## Ti₂N₂Se (#71)
r2SCAN+rVV10 results
net magnetization: 0.0 μ_B/atom

## MgHgCd (I4mm)
GGA-PBEsol results
net magnetization: 0.0 μ_B/atom

## V₂ReAl₂Si₄ (#21)
GGA-PBEsol results
net magnetization: 0.0 μ_B/atom

## Rb₂AuP (#63)
r2SCAN+rVV10 results
net magnetization: 0.0 μ_B/atom